CaRhAl5 (P4/mmm), La substituting for Ca, 1 in 4 | TM (remark: doubtful: it includes the strain energy of another functional's geometry) | substitution energy -0.69 eV
CaMgGa2 (Fm-3m), In substituting for Mg, 1 in 8 | PET-OMat-S (machine-learned potential) | substitution energy 0.16 eV
V13W3 (Amm2), Nb substituting for W (next to 12 V and 2 W), 1 in 6 | PBEsol | substitution energy 0.41 eV
Hg$_{3}$SSe$_{2}$ (Cc, #9), Zn on the Hg site (Zn$_{\mathrm{Hg}}$) (site 3 of 3), 1/18 substitution | LDA | substitution energy -0.96 eV
L12 ZrRh$_{3}$, Na on the Zr site (Na$_{\mathrm{Zr}}$), 1/8 substitution | PET-MAD-S 1.6 (machine-learned potential) | substitution energy 4.44 eV
tetragonal YC$_{2}$ (I4/mmm, #139), Hf on the Y site (Hf$_{\mathrm{Y}}$), 1/8 substitution | vdW-DF3-opt2 (remark: doubtful: it includes the strain energy of another functional's geometry) | substitution energy 1.01 eV
SrB$_{4}$O$_{7}$ (Pmn2$_{1}$, #31), Ge on the B site (Ge$_{\mathrm{B}}$) (site 2 of 2), 1/16 substitution | r2SCAN (remark: doubtful: the cell isn't fully relaxed) | substitution energy 5.94 eV
Ag$_{2}$SnSe$_{2}$Te (Cm, #8), Bi on the Te site (Bi$_{\mathrm{Te}}$), 1/6 substitution | r2SCAN+D3(BJ)-ATM+SOC (remark: doubtful: it includes the strain energy of another functional's geometry) | substitution energy 0.83 eV